DFT results

## surface reaction RuH$_2$(PF$_3$)_ads → RuH$_2$_ads + PF$_3$_ads on RuAl(100), Al termination
harmonic transition-state theory on RPBE//rev-vdW-DF2 results
log10 of the rate constant of the forward reaction in s⁻¹ at 200 °C: -4.3
log10 of the rate constant of the forward reaction in s⁻¹ at 300 °C: -1.1
log10 of the rate constant of the forward reaction in s⁻¹ at 400 °C: 1.1

## c-C5H5(a) → c-[CCHCHCHCH](a) + H(a) on TaSi$_2$(10$\bar{1}$2) (Si-terminated)
harmonic transition-state theory on r2SCAN+rVV10//rev-vdW-DF2 results
remark: the same calculation in rev-vdW-DF2 missed its lab check on barriers
log10 of the rate constant of the forward reaction in s⁻¹ at 200 °C: 4.3
log10 of the rate constant of the forward reaction in s⁻¹ at 300 °C: 5.9
log10 of the rate constant of the forward reaction in s⁻¹ at 400 °C: 7.1
log₁₀(k_−1/s⁻¹), reverse step, per site with θ = 1 for each reacting adsorbate, T = 300 °C: 2.8

## the reaction CH3CH* → CH2CH* + H* on Mo(321)
harmonic transition-state theory on rev-vdW-DF2 results
remark: this method missed its lab check on barriers
log10 of the rate constant of the forward reaction in s⁻¹ at 200 °C: 11.8
log10 of the rate constant of the forward reaction in s⁻¹ at 300 °C: 12.0
log10 of the rate constant of the forward reaction in s⁻¹ at 400 °C: 12.2
log₁₀(k_−1/s⁻¹), reverse step, per site with θ = 1 for each reacting adsorbate, T = 300 °C: 4.0

## reaction NH3* → NH2* + H* on Ru(0001) precovered with 0.6 cymene per nm², 1.59 nm² cell, cymene: p-cymene
harmonic transition-state theory on optB88-vdW//rev-vdW-DF2 results
remark: the same calculation in rev-vdW-DF2 missed its lab check on clean surfaces' barriers
log10 of the rate constant of the forward reaction in s⁻¹ at 200 °C: 1.3
log10 of the rate constant of the forward reaction in s⁻¹ at 300 °C: 3.4
log10 of the rate constant of the forward reaction in s⁻¹ at 400 °C: 4.8
log₁₀(k_−1/s⁻¹), reverse step, per site with θ = 1 for each reacting adsorbate, T = 300 °C: 1.5

## *CHCH(O)CHC → *CCHCH(C)O + *H over Ir(111)
harmonic transition-state theory on RPBE//rev-vdW-DF2 results
log10 of the rate constant of the forward reaction in s⁻¹ at 200 °C: 7.7
log10 of the rate constant of the forward reaction in s⁻¹ at 300 °C: 8.7
log10 of the rate constant of the forward reaction in s⁻¹ at 400 °C: 9.4
log₁₀(k_−1/s⁻¹), reverse step, per site with θ = 1 for each reacting adsorbate, T = 300 °C: 7.8

## dissociation of adsorbed AlH$_2$F into AlH$_2$* and F* on Al-terminated Al$_3$Ti(110)
harmonic transition-state theory on r2SCAN+rVV10//rev-vdW-DF2 results
remark: the same calculation in rev-vdW-DF2 missed its lab check on barriers
log10 of the rate constant of the forward reaction in s⁻¹ at 200 °C: 6.4
log10 of the rate constant of the forward reaction in s⁻¹ at 300 °C: 7.6
log10 of the rate constant of the forward reaction in s⁻¹ at 400 °C: 8.4
log₁₀(k_−1/s⁻¹), reverse step, per site with θ = 1 for each reacting adsorbate, T = 300 °C: 11.0
log10 of the fraction of gas-phase collisions with the surface that lead to reaction at 300 °C: 0.0

## surface reaction Al(N(CH$_3$)$_2$)2(Me-amd)(ads) → Al(N(CH$_3$)$_2$)2(ads) + Me-amd(ads) on CoAl(110) with Al/Co termination, Me-amd: N,N'-dimethylacetamidinate
harmonic transition-state theory on optB88-vdW//rev-vdW-DF2 results
remark: the same calculation in rev-vdW-DF2 missed its lab check on barriers; the program warned about an electronic state
log10 of the rate constant of the forward reaction in s⁻¹ at 200 °C: 8.7
log10 of the rate constant of the forward reaction in s⁻¹ at 300 °C: 9.4
log10 of the rate constant of the forward reaction in s⁻¹ at 400 °C: 9.9
log₁₀(k_−1/s⁻¹), reverse step, per site with θ = 1 for each reacting adsorbate, T = 300 °C: 4.8
log10 of the fraction of gas-phase collisions with the surface that lead to reaction at 300 °C: 0.0

## the reaction WHCl4* + H* → WCl4* + H2* on W(110)
harmonic transition-state theory on RPBE//rev-vdW-DF2 results
remark: only an estimate, as no saddle converged
base-10 logarithm of the per-site forward rate constant in s⁻¹ at 200 °C and unit coverages: -0.9
base-10 logarithm of the per-site forward rate constant in s⁻¹ at 300 °C and unit coverages: 1.8
base-10 logarithm of the per-site forward rate constant in s⁻¹ at 400 °C and unit coverages: 3.7
log₁₀(k_−1/s⁻¹), reverse step, per site with θ = 1 for each reacting adsorbate, T = 300 °C: 9.5

## reaction Ir(acac)3* → Ir(acac)2* + acac* on Al/Ir-terminated IrAl(110), acac: acetylacetonate
harmonic transition-state theory on r2SCAN+rVV10//rev-vdW-DF2 results
remark: the same calculation in rev-vdW-DF2 missed its lab check on barriers; DFT didn't follow the whole path
log10 of the rate constant of the forward reaction in s⁻¹ at 200 °C: 4.3
log10 of the rate constant of the forward reaction in s⁻¹ at 300 °C: 5.9
log10 of the rate constant of the forward reaction in s⁻¹ at 400 °C: 7.0
log₁₀(k_−1/s⁻¹), reverse step, per site with θ = 1 for each reacting adsorbate, T = 300 °C: -15.8
log10 of the fraction of gas-phase collisions with the surface that lead to reaction at 300 °C: -2.2

## *CH$_2$CHCO → *CHCHCO + *H over Rh(111)
harmonic transition-state theory on r2SCAN+rVV10//rev-vdW-DF2 results
remark: the same calculation in rev-vdW-DF2 missed its lab check on barriers; the slab's lower magnetic state isn't used
log10 of the rate constant of the forward reaction in s⁻¹ at 200 °C: 9.5
log10 of the rate constant of the forward reaction in s⁻¹ at 300 °C: 10.1
log10 of the rate constant of the forward reaction in s⁻¹ at 400 °C: 10.6
log₁₀(k_−1/s⁻¹), reverse step, per site with θ = 1 for each reacting adsorbate, T = 300 °C: 7.7

## COH* → CO* + H* step on the Si-terminated RhSi(011) slab (MnP prototype, axes b < a < c)
harmonic transition-state theory on rev-vdW-DF2 results
remark: this method missed its lab check on barriers
log10 of the rate constant of the forward reaction in s⁻¹ at 200 °C: 11.1
log10 of the rate constant of the forward reaction in s⁻¹ at 300 °C: 11.4
log10 of the rate constant of the forward reaction in s⁻¹ at 400 °C: 11.6
log₁₀(k_−1/s⁻¹), reverse step, per site with θ = 1 for each reacting adsorbate, T = 300 °C: -2.1

## dissociation of Cl from adsorbed SiClOC(CH$_3$)(CHC(CH$_3$)(O)), leaving SiOC(CH$_3$)(CHC(CH$_3$)(O))* with Cl* also adsorbed, on the Si-terminated (111) facet of NiSi$_2$
harmonic transition-state theory on RPBE//rev-vdW-DF2 results
log10 of the rate constant of the forward reaction in s⁻¹ at 200 °C: 5.1
log10 of the rate constant of the forward reaction in s⁻¹ at 300 °C: 6.4
log10 of the rate constant of the forward reaction in s⁻¹ at 400 °C: 7.4
log₁₀(k_−1/s⁻¹), reverse step, per site with θ = 1 for each reacting adsorbate, T = 300 °C: 5.1